compound & symmetry & system & theory & remark & apparent activation energy of a-axis diffusion by the Re interstitial mechanism at 300 °C, including defect formation and migration [eV] \\
\hline
Al$_{6}$Re & Cmcm & 0.2 atomic percent excess aluminum & RPBE + dilute-defect thermodynamics & the same calculation in r2SCAN missed its lab check on diffusion in compounds; a lower path may exist & 4.88 \\